First-principles data

PBEsol+D3 predicts that chalcopyrite zinc tin arsenide in I-42d has an E_form of -0.16 eV atom⁻¹. Experiment gives ZnSnAs2 (I-42d) a formation enthalpy of -58.6 kJ/mol.
PBEsol predicts that SrTa4O11 in P6322 has an E_form of -3.03 eV atom⁻¹.
r2SCAN predicts that K2NaTiOF5 in I4mm has an E_form of -3.31 eV atom⁻¹.
MACE-MPA-0 (machine-learned potential) gives CoAg2Al2 in R3m an E_form of 0.04 eV atom⁻¹.
r2SCAN gives Ti4Co5Ag in P4/mmm an E_form of -0.16 eV atom⁻¹.
HSE06 predicts that SnZnHg2S4 in P-42m has an E_form of -0.34 eV atom⁻¹.
HSE06 gives CaLa2Ir in R-3m (remark: doubtful: it includes the strain energy of another functional's geometry) an E_form of -0.48 eV atom⁻¹.
PET-MAD-S 1.6 (machine-learned potential) gives ordered BaAl0.5Ga1.5Se4 in Pm an E_form of -1.36 eV atom⁻¹.
LDA gives HfZrTaTe6 in Cm (remark: doubtful: it includes the strain energy of another functional's geometry) an E_form of -0.63 eV atom⁻¹.
r2SCAN gives Ca4In2Ga2PN3 in I4mm an E_form of -0.74 eV atom⁻¹.
r2SCAN gives Ru2CoAg in P3m1 an E_form of 0.27 eV atom⁻¹.
PBEsol gives Sr4Te3S in Pm-3m an E_form of -1.78 eV atom⁻¹.